Computed values

Compound	Space group	Case	Theory	Remark	Result
MgAl₂O₄ spinel	Fd3̄m, no. 227	substitutional platinum impurity at the magnesium site, μi = μi(pure element) for every species	rev-vdW-DF2 with HSE06 band edges	not checked against measurements	formation energy with Fermi level in mid gap 8.94 eV; most stable charge with Fermi level in mid gap 0.00 e
O vacancy close to the Si(001)/HfSiO₄ interface	-	2.7 Å into the amorphous HfSiO4 from interface 1, the upper (001) face of Si against HfSiO4, total charge +1, reaction: H in the O vacancy → the vacancy + H on a nearby anion	HSE06	one path at one site in one model; the products have a lower arrangement; not checked against measurements	reverse barrier 0.14 eV; reaction energy (final less initial state) 1.60 eV
formation of COOH* and H* from HCOOH* on the Rh(211) slab with Cp preadsorbed at a surface density of 1.7 nm⁻²	-	surface cell area 1.78 nm²	harmonic transition-state theory on RPBE//rev-vdW-DF2	the barrier may be too high, as the path starts above the reactants' lowest state; the layer rearranges into a higher form than its reference, and a lower one may exist; the search may have missed a lower arrangement of the layer; the saddle is mainly another motion than the bond's breaking	log10 of the forward rate constant in s⁻¹ (200 °C) 4.7; log10 of the forward rate constant in s⁻¹ (300 °C) 6.0; log10 of the forward rate constant in s⁻¹ (400 °C) 7.0; log10 of the backward rate constant in s⁻¹ (300 °C, per site at unit coverages) -1.5
gas-phase dissociation VCl3(NEt2) → VCl2(NEt2) + Cl	-	-	ωB97M-V//ωB97X-D3(BJ)	not checked against measurements; a structure keeps a stray imaginary mode	bond dissociation energy at 0 K 3.14 eV